Calculated properties

r²SCAN run on MgCd2Zn5Se8 [#156] finished: ΔH_f = -0.88 eV/atom
MS-PBEl run on TaS2H [#160] (remark: doubtful) finished: effective mass of electrons = 0.64 mₑ
r²SCAN run on SrMgO2 [#129] finished: average electronic part of the relative permittivity = 3.360, static refractive index n(0) averaged over directions = 1.833, birefringence Δn (n_e − n_o) = 0.058
HSE run on BiInO3 [Pmc21] finished: calculated band gap E_g = 3.40 eV